DFT results

SiH on the Si-terminated (110) surface of Mo3Si precovered with 8.9 C/nm², 1.35 nm² cell; rev-vdW-DF2 (remark: this method missed its lab check on clean surfaces; the surface itself rearranges; the layer rearranges into a higher form than its reference, and a lower one may exist; may include a further rebuilding of the surface); formation energy (against SiH4(g) and H2(g)): 0.01 eV
reaction Ti(CH3)2Cp2* → Ti(CH2)(CH3)Cp2* + H* on Si/Ti-terminated Ti5Si3(0001); optB88-vdW//rev-vdW-DF2 (remark: the same calculation in rev-vdW-DF2 missed its lab check; the program warned about an electronic state; only an estimate, as no saddle converged); activation barrier from the adsorbed reactant: 0.69 eV; energy of the transition state relative to the gas-phase reactant: -1.13 eV